Calculated properties

compound & space group & case & method & remark & E$_{vac}$ − E$_{CBM}$ [eV] & expt. \\
\hline
Hf2ZrS6 & C2/m & sheet, 1 layer & HSE06@PBE & - & 4.81 & - \\
Pb$_6$S$_3$Se$_2$Te (100) surface & No. 12 & 19.2 Å thick & DFT (LDA) & - & 4.45 & - \\
Zn$_2$STe (11$\bar{2}$0) surface & No. 156 & 8.1 Å thick & DFT (LDA) & - & 3.60 & - \\
HfPt3Se4Te4 & P3m1 & sheet, 1 layer & DFT (LDA) & doubtful & 5.23 & - \\
hexagonal La$_2$O$_3$ (001) surface & - & 18.1 Å thick & DFT-HSE06 & - & 1.06 & La2O3 (P-3m1): electron affinity = 1.9 eV \\
In$_2$SeTe & - & two-dimensional structure & DFT-PBE & doubtful & 4.27 & - \\
Pb$_5$Se$_4$Te (110) surface & No. 12 & 8.2 Å thick & DFT-HSE06 & - & 3.50 & - \\
Zn$_5$S$_4$Se (11$\bar{2}$0) surface & No. 160 & 3.8 Å thick & DFT-PBEsol & - & 3.17 & - \\